crystal, case, functional, remark, "maximum energy along the proposed reaction path, relative to the adsorbed reactant [eV]"
MoOF4(ads) → MoF4(ads) + O(ads) on Mo(110) at a F precoverage of 10.7 nm⁻², cell cross-section 1.12 nm^2, r2SCAN+rVV10//rev-vdW-DF2, "the same calculation in rev-vdW-DF2 missed its lab check on clean surfaces' barriers; the layer rearranges into a higher form than its reference, and a lower one may exist; an adsorbed state may be short-lived; the layer has a lower arrangement that the search missed; the barrier may be far too high, as the top wasn't joined to the reactant; no saddle, as the path falls straight to the products", 0.27
dissociation of adsorbed Ta(CH3OH)(CH3O)4(NH) to adsorbed Ta(CH3O)4(NH) and CH3OH on N-terminated ε-TaN(10-11), -, RPBE//rev-vdW-DF2, an earlier saddle may be higher; no saddle was found on the path, 0.26